Simulation summary

| compound | symmetry | case | theory | result |
|---|---|---|---|---|
| TaVTe2 | R-3m, rhombohedral | - | TPSS | density of states within about 0.2 eV of the Fermi level 1.196 states/eV per atom; mean Fermi velocity 3.230 10⁵ m/s |
| NbWSe4 | P-6m2, hexagonal | - | DFT (LDA) | density of states within about 0.2 eV of the Fermi level 0.471 states/eV per atom |
| Ag3Cu3Sn2 | Pmm2, orthorhombic | at 2.5 GPa | DFT (PBEsol) | density of states within about 0.2 eV of the Fermi level 0.267 states/eV per atom |
| Pd2GeSi | P21/m | +3% shear strain between [001] and [100] | DFT (PBE) | density of states within about 0.2 eV of the Fermi level 0.296 states/eV per atom |